DFT results

Compound, Space group, Case, Theory, Magnetic moment on the Cd atom [Bohr magnetons], Relaxation volume [Å^3], Minimum Cd-B distance [Å], Minimum Cd-Zr distance [Å]
hexagonal ZrB2, P6/mmm, "one extra Cd atom, on a B site, having kicked out the B atom", r2SCAN, 0, 30.3, 2.10, 2.68